Calculated properties

Within HSE12, the (100) surface of HfNb2Sn (P21/m) (thickness t = 8.5 Å) is found to have a calculated energy band gap of 0.00 eV. Within r2SCAN, La replacing Sr (La_Sr) in SrCuIn3 (I4mm) (1/5 substitution) is found to have a ΔE_sub of -0.47 eV. Within SOGGA, the (100) surface of Sr2ScO3F (P4/nmm) (thickness t = 8.0 Å) is found to have a VBM depth below vacuum of 4.51 eV. Zr replacing La (Zr_La) (site 1 of 2) in CaLa5S8 (I-4) (1/10 substitution) was studied in mBEEF (remark: doubtful: it includes the strain energy of another functional's geometry), where its ΔE_sub equals 2.30 eV.